## an extra Ir atom in amorphous MoN, relaxed from the largest voids, mean over sites
RPBE on r2SCAN geometries results
remark: not checked against measurements; a learned potential made the glass
E_sol (ref. bulk Ir): 1.31 eV

## two-atom system of uncharged Sc and W in free space, lowest state found, impact parameter b = 0, vs. Ecm
scalar-relativistic r2SCAN results
remark: not checked against measurements
minimum approach distance at an energy of 300 eV: 0.839 Å
minimum approach distance at an energy of 1000 eV: 0.617 Å
minimum approach distance at an energy of 3000 eV: 0.4401 Å

## amorphous oxide with a metal composition of In:Ga:Zn = 2:1:2, O atom (bonded to 3 In; 2.93 Å from the defect) at an O vacancy holding one H (charge +1; as H on metal; the missing O was bonded to 3 In and 1 Ga; nearest metals Ga at 1.8 Å, In at 2.4 Å, In at 2.5 Å, In at 2.5 Å and Ga at 3.6 Å)
HSE06 on r2SCAN geometries results
remark: such values missed their lab check; a learned potential made the glass
¹⁷O quadrupole coupling constant (C_Q): 5.53 MHz

## amorphous Si3N4 with 4.3 NH2 and 4.3 NH per nm², reaction RuO4 → RuO4* (in which the surface's Si-N bond parts) at a full inhibitor layer of 2,2,6,6-tetramethyl-3,5-heptanedione (enol) (bound by Hthd + NH2* → C11H19O2* + NH3; 1.7 per nm²), less one molecule per cell,, 1.16 nm² cell, gas at 10 Pa
transition-state theory on HSE06-D3(BJ)//r2SCAN+rVV10 results
remark: not checked against measurements; from a constrained structure, not a true saddle; its edge-sharing tetrahedra may be unusually reactive; one patch of a glass that a learned potential made; the final products' energy is unknown; the reference layer relaxed to a lower form; the slab has a lower form; with estimated vibrations
base-10 logarithm of the per-site net rate in s⁻¹ at 150 °C, assuming no competing reactions: -38.9
base-10 logarithm of the per-site net rate in s⁻¹ at 250 °C, assuming no competing reactions: -31.3
base-10 logarithm of the per-site net rate in s⁻¹ at 350 °C, assuming no competing reactions: -26.1

## gas-phase reaction PbF4 → PbF3 + F
ωB97M(2)//PBE0-D3(BJ) results
bond dissociation energy at 298 K (as an enthalpy): 310.6 kJ/mol

## vacancy of Pb paired with a vacancy of O at the head-to-tail 90° domain wall on (101) in tetragonal PbTiO3, charge 0, defect at (0, 0, 0) and (-0.5, 0, -0.5) of the non-polar parent's cell, one defect per 89 Å² of wall
LDA on r2SCAN+rVV10 geometries results
remark: not checked against measurements
defect-to-DW binding energy (positive means attraction): 0.270 eV
energy difference between the two domains (absolute value): 0.011 eV

## the aqueous cleavage of the B-N bond of B(NH2)(OH)-NHB(NH2)2 (a cluster model of boron nitride) by HF2⁻, 3 further explicit waters, etchant at 1 mol/L, associative path
ωB97M-V/SMD//B3LYP-D4 results
remark: this method missed its lab check; the change with temperature is unreliable
maximum Gibbs energy rise from the reactants or any minimum to a later transition state at 80 °C: 64.2 kJ/mol
log10 of the pseudo-first-order Eyring rate constant per bond in s⁻¹ at 80 °C and 1 mol/L etchant: 3.4

## gaseous CHI3, name: triiodomethane
ωB97X-D3(BJ) results
ZPE: 0.475 eV
lowest harmonic frequency: 106 1/cm
highest vibrational frequency in the harmonic approximation: 3217 1/cm

## a single C adatom on Ta(110)
r2SCAN+rVV10 results
remark: not checked against measurements
adatom binding energy relative to the free atom (negative = bound): -9.145 eV

## clean TiN(100) surface, reaction Hf(NEtMe)4 → Hf(NEtMe)3* + NEtMe* (Hf(NEtMe)4 = tetrakis(ethylmethylamido)hafnium), slab cell with a surface area of 1.16 nm²
optB88-vdW//r2SCAN+rVV10 results
remark: not checked against measurements
ΔE_rxn (separated reactants → adsorbed products): -2.30 eV

## alpha-quartz SiO₂, Na interstitial neighboring N incorporated on the O sublattice, charge +1, C1 symmetry, local vibrational mode: the 2nd highest of 2, an asymmetric Si-N-Si stretch, in a phonon gap
PBEsol at r2SCAN's lattice results
remark: its lab check passed, but had no case like this
harmonic frequency ω: 982 1/cm

## monoclinic HfO₂ [P2₁/c], H interstitial neighboring N incorporated on the O sublattice, global-minimum configuration found for each charge state
HSE06 results
remark: the pair may not be bound; its two charges lie on unlike sites or axes; it may have changed its form; not checked against measurements
CTL (0/-2) referenced to the valence band edge, -2% in-plane biaxial strain on (001): 4.639 eV

## chlorine-terminated Ge(111) surface, reaction SiCl2(g) + Cl* → SiCl3* (insertion in a surface bond) at a surface Ge atom, lateral cell area of 1.25 nm²
transition-state theory on r2SCAN+rVV10 results
remark: not checked against measurements
decadic logarithm of the rate per available site in 1/s, from the gas phase over the barrier, at 1 Torr and 300 °C: -1.3
decadic logarithm of the rate per available site in 1/s, from the gas phase over the barrier, at 1 Torr and 400 °C: -1.0
decadic logarithm of the rate per available site in 1/s, from the gas phase over the barrier, at 1 Torr and 500 °C: -0.7
log10 of the rate coefficient in s⁻¹ for crossing the barrier out of the adsorbed state at 300 °C: 7.3
log10 of the rate coefficient in s⁻¹ for crossing the barrier out of the adsorbed state at 400 °C: 7.9
log10 of the rate coefficient in s⁻¹ for crossing the barrier out of the adsorbed state at 500 °C: 8.3

## Mo self-diffusion along the metastable form of the coincidence interface of Mo(110) with two sheets of graphene, 16:22 coincidence cell, 6.2° rotation, graphene strained -0.1% and -2.6%
r2SCAN+rVV10 results
remark: the same calculation in r2SCAN missed its lab check; an idealized interface; the clean interface may be only metastable
Mo vacancy migration energy along [1̄11]: 1.68 eV
Mo vacancy migration energy along [11̄2]: 1.68 eV
Em^SIA along [1̄11] for Mo: 0.91 eV
Em^SIA along [11̄2] for Mo: 0.91 eV

## surface reaction cyclo[CCHCHCHCH](ads) → cyclo[CCCHCHCH](ads) + H(ads) on Al₃Sc(111) with mixed Al/Sc termination
rev-vdW-DF2 results
remark: not checked against measurements
surface reaction energy ΔE, each adsorbate in its own cell: -0.12 eV

## 4H-SiC, Fe incorporated on the Si sublattice, 4H polytype, charge 0, spin 2, on the hexagonal site of Si, about Cs symmetry, nucleus: Fe with 4 C at 1.98 Å, part of the defect and with the most spin
r2SCAN on HSE06 geometries results
net spin within the atom's Voronoi cell: 3.374 electrons

## CH₃ on HfN(100) with mixed Hf/N termination, lateral cell area: 1.03 nm²
rev-vdW-DF2 results
remark: not checked against measurements; the surface itself rearranges; at best metastable in rev-vdW-DF2; a forced packing, past saturation; the program warned about an electronic state
average E_ads at 13.6 adsorbates/nm², negative for exothermic adsorption: -1.02 eV

## gas-phase reaction SiCl3(NHtBu) → SiCl3(NH2) + Me2C=CH2
PBE0-D3(BJ) results
imaginary frequency of the transition state (absolute value): 1240 1/cm
r‡(C···H), breaking: 1.219 Å
r‡(N···C), breaking: 2.398 Å
r‡(N···H), forming: 1.598 Å

## amorphous InGaZnO4 (cooled at 3 K/ps), In atom (neighbours O at 2.08, 2.08, 2.18, 2.18 and 2.25 Å; nearest metal Zn at 2.96 Å; 3.48 Å from the defect) at an O vacancy (charge +2; the missing O was bonded to 2 In and 1 Ga; nearest metals In at 2.5 Å, In at 2.6 Å, Ga at 2.6 Å, Ga at 3.2 Å and Zn at 3.2 Å)
LAK on r2SCAN geometries results
remark: such values missed their lab check, which had only other elements; a learned potential made the glass
¹¹⁵In C_Q: -307 MHz
asymmetry parameter of the nuclear quadrupole interaction: 0.86

## first transition state in the aqueous cleavage of the Si-O bond of Si(OH)3-OCH3 (a cluster model of deposited SiO2) by HF, 3 further explicit waters, etchant at 1 mol/L, associative path; at this point: Si-F forms
ωB97M-V/SMD//B3LYP-D4 results
WBI(Si–O_leaving): 0.66
net atomic charge of the silicon centre from intrinsic atomic orbitals: 1.91 e
leaving-oxygen IAO charge: -0.79 e
Wiberg bond order of the Si–F bond being formed: 0.21

## the gas-phase dissociative ionization e⁻ + SiH3(OCH2CF3) → SiH2(OCH2CF3)⁺ (rearranged) + H + 2 e⁻
CCSD(T)//ωB97X-D3(BJ) results
remark: not checked against measurements
0 K thermochemical limit for the reaction: 10.43 eV

## an isolated pair of neutral Ru and Bi atoms, lowest electronic state found, classical scattering by the repulsive part of the potential, Ru striking Bi at rest, by laboratory energy
scalar-relativistic r2SCAN results
remark: not checked against measurements
elastic stopping cross section at 148 eV: 377 eV Å²
elastic stopping cross section at 445 eV: 737 eV Å²
elastic stopping cross section at 1484 eV: 1400 eV Å²
elastic stopping cross section at 4451 eV: 2360 eV Å²

## two-atom system of uncharged F and Bi in free space, lowest-energy state found, with respect to the isolated atoms
scalar-relativistic LDA results
remark: not checked against measurements
interaction potential at an internuclear distance of 0.25 Å: 7241.7 eV
interaction potential at an internuclear distance of 0.3 Å: 4670.3 eV
interaction potential at an internuclear distance of 0.35 Å: 3157.2 eV
interaction potential at an internuclear distance of 0.4 Å: 2218.2 eV
interaction potential at an internuclear distance of 0.45 Å: 1598.7 eV
interaction potential at an internuclear distance of 0.5 Å: 1170.7 eV

## native cobalt oxide, modelled as wurtzite CoO(0001) with 5.7 bridging OH/nm², reaction [C2H3O2]* + Ru(EtCp)2 → EtCp* + [C2H3O2]Ru(EtCp)* (Ru(EtCp)2 = bis(ethylcyclopentadienyl)ruthenium) at a full inhibitor layer of acetic acid (bound by AcOH + OH* → C2H3O2* + H2O; 5.7 per nm²), 1.40 nm² slab cell, gas phase at 10 Pa
transition-state theory on HSE06-D3(BJ)//r2SCAN+rVV10 results
remark: not checked against measurements; from a constrained structure, not a true saddle; the final products' energy is unknown; with estimated vibrations
base-10 logarithm of the per-site net rate in s⁻¹ at 150 °C, assuming no competing reactions: -55.1
base-10 logarithm of the per-site net rate in s⁻¹ at 250 °C, assuming no competing reactions: -44.8
base-10 logarithm of the per-site net rate in s⁻¹ at 350 °C, assuming no competing reactions: -37.8